Calculated properties

With GGA-PBEsol, we obtain for perovskite-structured KNbO3 (epitaxial (110) film at 0% misfit strain, R3m symmetry, apc ≤ bpc, single-domain state at 0 K, strain held fixed) (remark: the same calculation in r2SCAN+rVV10 missed its lab check; the cell is polar, so this may be a frozen ferroelectric's response; one mode may be slightly unstable; r2SCAN+rVV10 missed a lab check of how strain shifts anatase's soft mode) a field-induced polarization perpendicular to the film at 1 MV/cm, for the softer field polarity of 3.51 μC/cm2 and an energy-storage density W at 1 MV/cm normal to the film in the softer sense of 1.80 J/cm³.